Simulation summary

With DFT (r2SCAN), we obtain for the interface between LaPO4 and GaN (remark: a learned potential made the glass) a gate dielectric density of 4.287 g/cm³ and an optical dielectric constant of the insulator of 3.006.

Calculations on the interface between Tb2O3 and GaN with DFT (r2SCAN) (remark: a learned potential made the glass) yield a gate dielectric density of 7.695 g/cm³ and an optical dielectric constant of the insulator of 3.812.

With DFT (r2SCAN), we obtain for the interface between P0.7Al0.3O2.2 and GaSb (remark: a learned potential made the glass; this method failed its lab check) a gate dielectric density of 2.059 g/cm³ and an optical dielectric constant of the insulator of 2.005.

Calculations on the interface between Sn0.9Al0.1O1.95 and GaN with DFT (r2SCAN) (remark: a learned potential made the glass) yield a gate dielectric density of 5.776 g/cm³ and an optical dielectric constant of the insulator of 3.879.

With DFT (r2SCAN), we obtain for the interface between Mg0.7P0.3O1.45 and 4H-SiC (remark: a learned potential made the glass) a gate dielectric density of 2.707 g/cm³ and an optical dielectric constant of the insulator of 2.442.

With DFT (r2SCAN), we obtain for the interface between Hf0.6Al0.4O1.8 and Ge (remark: a learned potential made the glass; this method failed its lab check) a gate dielectric density of 6.799 g/cm³ and an optical dielectric constant of the insulator of 3.499.

Calculations on the interface between SiN0.52O1.22 and Si with DFT (r2SCAN) (remark: a learned potential made the glass; this method failed its lab check) yield a gate dielectric density of 2.412 g/cm³ and an optical dielectric constant of the insulator of 2.592.

Calculations on the interface between Si0.4Ti0.6O2 and Si with DFT (r2SCAN) (remark: a learned potential made the glass; this method failed its lab check) yield a gate dielectric density of 2.701 g/cm³ and an optical dielectric constant of the insulator of 3.243.